DFT results

anatase (titania), Zr$_\text{Ti}$ defect, chemical potentials referenced to the elemental phases; r2SCAN with HSE06 band edges (remark: not checked against measurements); formation energy for E$_F$ in the middle of the band gap -0.72 eV; favored charge state for the Fermi level at the gap center 0.00 e
zinc-blende cadmium(II) sulfide, W$_\text{i}$ defect, chemical potentials referenced to the elemental phases; rev-vdW-DF2 with HSE06 band edges (remark: a lower state may be missing; not checked against measurements); formation energy for E$_F$ in the middle of the band gap 4.10 eV; favored charge state for the Fermi level at the gap center 2 e
corundum (aluminium oxide), Pd$_\text{Al}$ defect, chemical potentials referenced to the elemental phases; HSE (remark: a hybrid suits this metal reservoir poorly; not checked against measurements); formation energy for E$_F$ in the middle of the band gap 7.90 eV; favored charge state for the Fermi level at the gap center -1 e; E$_f$(q = +1, E$_F$ = E$_{VBM}$) 5.44 eV; E$_f$(q = 0, E$_F$ = E$_{VBM}$) 8.35 eV; E$_f$(q = -1, E$_F$ = E$_{VBM}$) 11.95 eV; E$_f$(q = -2, E$_F$ = E$_{VBM}$) 17.68 eV
tetragonal stannous oxide, Ta$_\text{i}$ defect, chemical potentials referenced to the elemental phases; rev-vdW-DF2 with HSE06 band edges (remark: an unsure finite-size correction; a lower state may be missing; not checked against measurements); formation energy for E$_F$ in the middle of the band gap 2.05 eV; favored charge state for the Fermi level at the gap center 0.00 e